P on the Al site at the Σ5 (210)[001] symmetric tilt grain boundary of L1_2 Al₃Sc, segregant areal density 0.89 nm^-2; PBEsol (remark: not checked against measurements); energy of segregation from the same kind of site in bulk Al₃Sc to the most stable site (negative if bound): -0.88 eV